Calculated properties

amorphous SiBCN network in which 8% of the atoms are hydrogen (simulation cell Si28B24N54C8H10), reaction B-C + HBr → B-Br + H-C of one molecule with one B-C bond, at one 1.61 Å bond picked for a low transition state and for a low product, with the attacked B bonded to 2 N and 1 C, and the leaving C to 4 B at angles of 109°, 111° and 118° to the bond by transition-state theory on r2SCAN+rVV10 (remark: not checked against measurements; the glass is a bond-switching model; this glass's gap and easiest reactions may be those of defects; may be several orders of magnitude too high; no tunnelling or back reaction) → intrinsic rate constant at 25 °C with the molecule in place at the bond (log10 of the value in s⁻¹) -22.9, log10 of the reaction rate per bond in s⁻¹ at 25 °C, in equilibrium with the gas at 1 bar -22.9
gas-phase ion-pair formation e⁻ + SeCl(SMe) → SeCl⁻ + SMe⁺ (rearranged) + e⁻ by B2GP-PLYP-D3(BJ)//ωB97X-D3(BJ) (remark: not checked against measurements) → reaction threshold energy from thermochemistry at 0 K 7.94 eV
amorphous In-Ga-Zn oxide (In:Ga:Zn = 4:1:1), Zn atom (bonded to 4 O; 3.50 Å from the defect) at an O vacancy holding two H (charge +2; as one H on metal and a hydroxyl; the missing O was bonded to 3 In; nearest metals In at 2.1 Å, In at 2.1 Å, In at 2.2 Å, In at 3.0 Å and In at 3.5 Å) by LAK on r2SCAN geometries (remark: such values missed their lab check; a learned potential made the glass; the structure isn't a minimum in HSE06) → QCC C_Q for Zn-67 -24.1 MHz
glassy MgSiO3, reaction Si-O + H2 → Si-H + H-O of one molecule with one Si-O bond, at one 1.63 Å bond picked as typical, with the attacked Si bonded to 4 O, and the leaving O to 1 Si and 2 Mg at angles of 117° and 125° to the bond, at the transition state by r2SCAN+rVV10 (remark: a learned potential made the glass; other bonds change too; the highest of 3 saddles; a higher saddle may lie on the way) → Bader charge on the attacked Si atom 3.18 e, net Bader charge on the departing O -1.54 e, atoms-in-molecules (AIM) net charge of the molecule's attacking hydrogen -0.70 e, partial charge (Bader) on the transferred H 0.64 e